Calculated properties

According to DFT-r2SCAN, monoclinic NaSbO2 (sodium antimonite) (#15) has an average distance from Na to its 6 nearest neighbors of 2.598 angstrom.